Simulation summary

formula  system  theory  remark  Hf-177 isotropic HFCC [MHz]  ¹⁷⁷Hf dipolar HFC A_dip (A∥ = A_iso + 2A_dip) [MHz]
monoclinic HfO2  N substituting for O neighboring a Li interstitial, charge -1, spin 1/2, on the O site with 4 Hf at a mean 2.20 Å, about C1 symmetry, nucleus: Hf with 7 O at 2.11 to 2.26 Å and 1 Li at 2.80 Å, with the most spin  HSE  hardly checked against measurements for such a metal; this charge is never the stable one; the orbital term is left out, and may be large; the isotropic part lacks core polarization  -22.7  6.76